| formula | space group | case | method | remark | result |
|---|---|---|---|---|---|
| Ga7P3As3Sb | R3m | -1.2% uniaxial strain along [0001] | HSE06 | - | computed direct gap Eg,dir 0.633 eV |
| Y₂Ir₃Zn | R-3m, #166 | - | PBEsol | without LO-TO splitting | ω_max(Γ) 285 cm-1 |
| Cs₂TlIrCl₆ | Fm-3m, #225 | - | MACE-MPA-0 (machine-learned potential) | - | average volume per atom 33.5 Å³/atom |
| InB₅P₆ | R3, #146 | - | SCAN | - | formation energy from the elements -0.21 eV atom⁻¹ |
| GaAl₂N₃ | Immm, #71 | -0.8% uniaxial strain parallel to [010] | PET-MAD-S 1.6 (machine-learned potential) | - | average lattice thermal conductivity at 300 K 20.85 W m⁻¹ K⁻¹; isotopically pure lattice thermal conductivity κ_pure at 300 K, averaged over x, y and z 21.00 W m⁻¹ K⁻¹ |
| ordered Hg₀.₈Zn₀.₂S₀.₆Se₀.₄ | R3m, #160 | in the Cd₄ZnS₃Se₂ lattice | HSEsol | - | computed band-gap energy 0.27 eV |
| Ba2AuN | R-3m | - | MACE-MPA-0 (machine-learned potential) | - | elastic constant C44 19.11 GPa; Poisson's ratio (Hill) 0.314; polycrystalline longitudinal sound velocity 2.861 km s⁻¹; vt (polycrystal) 1.491 km s⁻¹; Debye characteristic temperature from elastic data 161.6 K |
| TiRh₄ | I4/mmm, #139 | - | MACE-MPA-0 (machine-learned potential) | - | formation energy from the elements -0.28 eV atom⁻¹ |
| RbSrH2F | P4/mmm | on the lattice of RbCaH2F | HSE06 | - | lowest Γ-point phonon frequency excluding acoustic modes (imaginary reported as negative) -155.4 cm-1 |
| KHgInBr6 | P312 | - | r2SCAN | - | static k value 8.9 |
| Cs₄TlI₄Cl | I4, #79 | - | r2SCAN | - | formation energy from the elements -1.75 eV atom⁻¹ |
| ordered Al₁.₅Ga₀.₅O₃ | Pc, #7 | +1% uniaxial strain parallel to [010] | PET-OMat-S (machine-learned potential) | - | average volume per atom 8.9 Å³/atom |